Calculated properties

At the harmonic transition-state theory on r²SCAN+rVV10//rev-vdW-DF2 level, CH2CH(a) → C2H2(a) + H(a) on the Si-terminated (10-12) face of TaSi2 (remark: the same calculation in rev-vdW-DF2 missed its lab check on barriers) shows a log10 of the forward rate constant in s⁻¹ (200 °C) of 5.5, a log10 of the forward rate constant in s⁻¹ (300 °C) of 6.8, a log10 of the forward rate constant in s⁻¹ (400 °C) of 7.7 and a log10 of the backward rate constant in s⁻¹ (300 °C, per site at unit coverages) of 6.2. According to PBEsol + Boltzmann transport with a constant mean free path, C15 LaRh2 [Fd-3m, no. 227] (r²SCAN geometry) (remark: the same calculation in r2SCAN missed its lab check) has an apparent carrier density from the size of the mean Hall coefficient at 295 K of 2.73 ×10²² cm⁻³ and a Hall mobility at 295 K per nm of mean free path of 1.26 cm²/(V s). According to RPBE on r²SCAN geometries, the recoil ejection of CH from the surface of diamond(111), with one H on each top C atom (kick along the outward normal to the group CH as a whole, which has 3 C-C bonds to the surface and whose C lies 1.10 Å below the highest atom, 0.88 nm² cell at 0 K) (remark: the same calculation in r2SCAN missed its lab check on differences between elements' cohesive energies) has a frozen-atom removal energy (to take neutral CH far away with every atom frozen) of 11.07 eV. At the transition-state theory on r²SCAN+rVV10 level, the reaction MoO2Cl* + H2 → MoHO2* + HCl on amorphous MoO3 with 4.1 OH per nm² (a model of molybdenum's native oxide), carrying the product of O-H* + MoO2Cl2 → O-MoO2Cl* + HCl (1.46 nm² supercell, gas pressure 10 Pa) (remark: not checked against measurements; an approximate top, which may be no true saddle; one patch of a glass that a learned potential made; the precursor's own reaction is doubtful; with estimated vibrations) shows a Arrhenius activation energy of the reaction from the adsorbed state (250 °C) of 1.21 eV, a log10 of the prefactor of the reaction from the adsorbed state in s⁻¹ (250 °C) of 9.4, a log10 of the rate constant of the reaction from the adsorbed state in s⁻¹ (250 °C) of -2.3, a log10 of the reverse rate constant in s⁻¹ (250 °C) of 10.0 and a log10 of the reaction probability per collision (250 °C) of -14.4.